Q: What does r²SCAN+rVV10 give for a free-standing (101) film of 8 cation layers cut from polar orthorhombic (Pca21) HfO2 (polar axis c, with 2 H2O taken up on each face and 1 × (H⁺ taken off on the positive face and H⁺ added on the negative face) per 36 Å² cell) (remark: not checked against measurements)?
A: The effective CN in cation plane 7, counted from the surface toward which the polarization points is 6.9 and the effective CN in cation plane 8, counted from the surface toward which the polarization points is 6.3.

Q: What does r²SCAN+rVV10 give for a polar o-phase (Pca21) ZrO2 (011) film with 8 layers of metal ions and vacuum on both sides ([001] polar axis, 1×2 in-plane cell, 1 F⁻ per 76 Å² cell added to the positive side, each paired with one F replacing O on the negative side) (remark: not checked against measurements; it may have no barrier to the lower form; only metastable)?
A: The effective CN in cation plane 7, counted from the surface toward which the polarization points is 6.2 and the effective CN in cation plane 8, counted from the surface toward which the polarization points is 5.2.

Task: estimate the r²SCAN+rVV10 result for a polar o-phase (Pca21) Hf0.5Zr0.5O2 (100) film with 8 layers of metal ions and vacuum on both sides (bare slab with optimized in-plane lattice, c as the polar axis, Hf planes alternating with Zr planes, areas and positive/negative faces defined as cut) (remark: not checked against measurements; the film left that phase as it relaxed, and what it became depends on the search).
Answer: effective CN in cation plane 7, counted from the surface toward which the polarization points 6.3 and effective CN in cation plane 8, counted from the surface toward which the polarization points 5.1